Calculated properties

MACE-MPA-0 (machine-learned potential) gives substitutional lead on the tin site (Pb_Sn) (site 1 of 3) in Au2CuSn3 in P-3m1, No. 164 (1 in 18) a substitution energy of 0.29 eV.
optB88-vdW predicts that Mg substituting for In in InGaAsSb in R3m (1 in 7) (remark: doubtful) has a density of states within about 0.4 eV of the Fermi level of 0.161 states/eV per atom.
PBE gives Sc2InN3 in I4/mmm a lattice constant a of 3.236 Å and a lattice constant c of 13.83 Å.
revTPSS gives a neutral vacant silicon site (Va_Si) (4-fold site) in Si4N4SO in Cm, No. 8 (30-atom cell) (remark: doubtful) a net spin moment of the cell of 4 μB.
PBEsol predicts that SnGe2N4 in P21/m, No. 11 has a calculated band gap of 1.13 eV.
RPBE gives a neutral vacant niobium site (Va_Nb) in NbP in I41md, No. 109 (36-atom cell, Nb-rich) (remark: doubtful: it includes the strain energy of another functional's geometry) a formation energy of 4.31 eV.
PBE+D3(BJ) gives Ga2TeSe in R3m (remark: doubtful: the gap is so narrow that the bands may be inverted) a mean electron effective mass of 0.08 electron masses.
HSE06 predicts that Sn3Ge3Si4 in Cm (remark: doubtful: the step to a band edge, which was taken from another method's bands, may not hold here) has a calculated band gap of 0.00 eV.
PBE predicts that substitutional carbon on the nitrogen site (C_N) (site 1 of 2) in HfTi2N3 in Immm, No. 71 (16.7% C) has a lattice constant a of 3.096 Å, a lattice constant b of 4.405 Å, a lattice constant c of 9.237 Å, a mean distance from the doped site to its 6 nearest neighbours of 2.167 Å and a change in volume per atom of 0.968 %.
MACE-MPA-0 (machine-learned potential) gives SnGeSi2O8 in C2, No. 5 a volume of 16.8 Å³ per atom.
r²SCAN predicts that a neutral vacant titanium site (Va_Ti) in C15 TiCo2 in Fd-3m, No. 227 (24-atom cell) has a density of states within about 0.4 eV of the Fermi level of 1.316 states/eV per atom.
MACE-MPA-0 (machine-learned potential) gives wolframite-type ScTaO4 in P2/c, No. 13 a volume of 12.0 Å³ per atom.
PBE predicts that the (001) surface of SrLaI4 in C2/c (9.3 Å film) has a density of states within about 0.2 eV of the Fermi level of 0.720 states/eV per atom.
PET-OMAD-S+D3(BJ) (machine-learned potential) predicts that the (110) surface of InN in F-43m (8.8 Å film) has a surface energy of 1.82 J/m².
PBE+D3(BJ) predicts that a sheet of TiSSe in P63mc (2 layers) has a density of states within about 0.2 eV of the Fermi level of 0.255 states/eV per atom.
MACE-MPA-0 (machine-learned potential) gives NbVN2 in Pmm2, No. 25 a bulk modulus of 307 GPa.
PBEsol predicts that substitutional niobium on the titanium site (Nb_Ti) in geikielite (MgTiO3) in R-3, No. 148 (25% Nb) has a net spin moment of the cell of 0.999 μB and a largest spin moment on one atom of 0.391 μB.
MACE-MPA-0 (machine-learned potential) predicts that a (11-20)-oriented surface of InGa2Al2Sb5 in R3m, No. 160 (8.9 Å film) has a surface energy of 0.43 J/m².
revPBE+D3(BJ) gives MgAg3 in I4/mmm, No. 139 (remark: doubtful: it includes the strain energy of another functional's geometry) a formation energy of -0.18 eV per atom.
MACE-MPA-0+D3(BJ) (machine-learned potential) predicts that a freestanding sheet of Mo3S4Se2 in Cm, No. 8 (2 layers) has a cleavage energy of 0.56 J/m².
r2SCAN+D3(BJ)-ATM gives Zn substituting for Ge in TiGeSi in F222 (1 in 12) a density of states within about 0.4 eV of the Fermi level of 0.390 states/eV per atom.
PBEsol predicts that Se substituting for Cl (next to 1 Li) in Cs2LiInCl4 in P4mm (1 in 16) has a lattice constant a of 4.898 Å, a lattice constant c of 11.41 Å, a mean distance from the doped site to its nearest neighbour of 2.553 Å and a change in volume per atom of 0.416 %.
LDA gives a freestanding sheet of WSeTe in P63mc, No. 186 (2 layers) (remark: doubtful) an electron affinity of 4.76 eV.
PET-OMAD-S+D3(BJ) (machine-learned potential) gives a sheet of 3R-MoSSe in R3m (1 layer) a cleavage energy of 0.90 J/m².